LAK on r²SCAN geometries predicts that Zn2SnO4 (P4122) doped to 1.5×10²¹ cm⁻³ with H on the O sublattice (3.12% of sites) (periodic dopant array (neutral), site among 3 Zn and 1 Sn, lattice not relaxed for doping (undoped r2SCAN), site symmetry 1, without SOC) (remark: not checked against measurements; the Fermi level is uncertain) has a Fermi energy E_F above the conduction-band minimum (CBM) of 1.067 eV.
r²SCAN with HSE06 band edges predicts that Bi(S) in hawleyite (CdS) (remark: such peaks were too low in GaN; this method missed its lab check on levels) has a PL band maximum ħω_max for radiative capture of a VBM hole in charge state -1 of 1.25 eV.
rev-vdW-DF2 on r²SCAN+rVV10 geometries gives the reaction Si-O + HF → Si-F + H-O of one molecule with one Si-O bond in amorphous phase of Y2Si2O7 (representative scissile bond of 1.64 Å, attacked Si center 4-fold coordinated by O, departing O 2-fold by Si with a bond angle of 134°) (remark: barely checked against measurements; a learned potential made the glass; other bonds change too; probably about 0.2 eV too low, to judge by coupled cluster on molecules; the search is unsure in glasses with a metal; includes the molecule's move from another atom, where it may react more easily; leaves out any barrier to the bond's final parting) a barrier height from the molecule's lowest-energy configuration adjacent to the bond of 0.10 eV.
RPBE//rev-vdW-DF2 gives the MoSi2(110) surface step SiCl3OH(a) → SiCl2OH(a) + Cl(a) (tetragonal phase, Mo/Si-terminated) (remark: not checked against measurements) a Δ_rE for separately adsorbed species of -0.46 eV.
r²SCAN+rVV10 + harmonic transition-state theory on rescaled r²SCAN geometries and vibrations gives Cl(i) migration in Ir1 O2 (P4_2/mnm, no. 136) (kick-out configuration with Cl in place of O at the energy minimum, transport along the fastest axis [001]) (remark: not checked against measurements; one saddle of the network is mostly a move of host atoms, with an assumed prefactor; an unconverged hop may be higher; a lower path may have been missed; most of the impurity would be trapped at vacancies, so a measured diffusivity would be lower; reaching this path from the most stable site may cost more) a base-10 logarithm of the diffusivity D (m²/s) at 100 °C of -13.9, a base-10 logarithm of the diffusivity D (m²/s) at 400 °C of -11.1, a base-10 logarithm of the diffusivity D (m²/s) at 800 °C of -9.8, an effective activation energy of diffusivity, −k_B d(ln D)/d(1/T), at 400 °C of 0.46 eV and a log10 of the diffusion pre-exponential factor D_0 (m²/s) at 400 °C of -7.6.
HSE06-D3(BJ)//r²SCAN+rVV10 gives the reaction O-H* + O-Sn(OMe)3* → (O)2Sn(OMe)2* + MeOH (later ligand exchange; following O-H* + Sn(OMe)4 → O-Sn(OMe)3* + MeOH; the grafted Sn is bonded to one O and one OH of the surface) on a-SiO2 (4.1 OH/nm²) (cell area 1.45 nm²) (remark: not checked against measurements; one patch of a glass that a learned potential made) an energy of reaction including desorption of the gaseous product of 0.71 eV, an energy of reaction to the separated products at the best site found of 0.59 eV, a ΔE to the adsorbed products (before desorption) of -0.03 eV and an energy of desorption of the volatile reaction product of 0.75 eV.
r2SCAN meta-GGA predicts that an In atom (bonded to 5 O and 1 H; to 6 O without the defect; 1.89 Å from the defect) at an O vacancy with one H 2.5 Å away (charge -1; as H on metal; the missing O was bonded to 2 In, 1 Ga and 1 Zn; the metals nearest to the vacant site are In at 1.8 Å, In at 1.9 Å, In at 2.7 Å, In at 3.3 Å and Ga at 3.6 Å) in a-In–Ga–Zn–O with cation ratio In:Ga:Zn = 5:1:3 (remark: not checked against measurements; a learned potential made the glass; it may ionize in a larger cell; metals trap two of the electrons, and in HSE06 such forms are almost never as stable as charge +1; without the cell's charged background, about 0.2 eV higher per unit of positive charge; with the core hole its sign may differ) has an In 1s BE shift (initial state only) vs. mean In BE of the defect-free film of 0.50 eV and an In 1s binding energy shift in the initial-state approximation, relative to the same atom without the defect of 0.12 eV.
RPBE + harmonic transition-state theory on rescaled r²SCAN geometries and vibrations gives Ar(i) migration in C1 Ta1 (Fm-3m, no. 225) (stable configuration: substitutional Ar on the C sublattice plus the ejected C atom) (remark: not checked against measurements; the small cell strains the interstitial, raising its energy; the small cell strains the saddle, raising its energy; a lower path may have been missed; most of the impurity would be trapped at vacancies, so a measured diffusivity would be lower) a base-10 logarithm of the diffusivity D (m²/s) at 100 °C of -52.7, a base-10 logarithm of the diffusivity D (m²/s) at 400 °C of -32.7, a base-10 logarithm of the diffusivity D (m²/s) at 800 °C of -23.5, an effective activation energy of diffusivity, −k_B d(ln D)/d(1/T), at 400 °C of 3.32 eV and a log10 of the diffusion pre-exponential factor D_0 (m²/s) at 400 °C of -7.9.
harmonic transition-state theory on r²SCAN+rVV10//rev-vdW-DF2 gives scission of surface-bound Hf(NH)Br4 into surface-bound HfBr4 and NH on the Hf/N termination of HfN(100) (remark: the same calculation in rev-vdW-DF2 missed its lab check on barriers; the saddle has no imaginary mode on a rigid slab; the barrier may be too low, as DFT didn't follow the whole path) a base-10 logarithm of the forward reaction rate constant in s⁻¹ at 200 °C of -10.0, a base-10 logarithm of the forward reaction rate constant in s⁻¹ at 300 °C of -6.1, a base-10 logarithm of the forward reaction rate constant in s⁻¹ at 400 °C of -3.4 and a log₁₀(k_−1/s⁻¹), reverse step, per site with θ = 1 for each reacting adsorbate, T = 300 °C of 2.1.
r2SCAN meta-GGA gives an extra Ar atom in amorphous Ti35Si22N43 (mean over cells) (remark: not checked against measurements; leaves out a cell with no converged saddle; a learned potential made the glass) a zero-point correction to the activation energy of permeation (from Ar gas) of 0.04 eV.
r2SCAN meta-GGA gives the Ca(Zr)-N(O) complex in monoclinic ZrO2 (P2_1/c, no. 14) (lowest-energy structure taken separately for each charge) (remark: not checked against measurements) a trap level E_t − E_v (+3/+2) of 0.45 eV, a pressure derivative of the (+3/+2) level position above the valence-band maximum of -16 meV/GPa and a pressure coefficient of the energy separation from the (+3/+2) level up to the CBM of 17 meV/GPa.
DD-PBE0 on HSE06 geometries gives the C(O)-W(Hf) complex in monoclinic HfO2 (P2_1/c, no. 14) (charge -2, spin 1, on the O site with 4 Hf at a mean 2.20 Å, about C1 symmetry, nucleus: Hf with 6 O at 2.08 to 2.27 Å and 1 C at 2.16 Å, 3.26 Å from the atom with the most spin) (remark: hardly checked against measurements for such a metal; the isotropic part lacks core polarization) an isotropic hyperfine coupling constant of ¹⁷⁷Hf of 22.4 MHz and a dipolar ¹⁷⁷Hf hyperfine coupling constant T (A∥ = a_iso + 2T) of -0.58 MHz.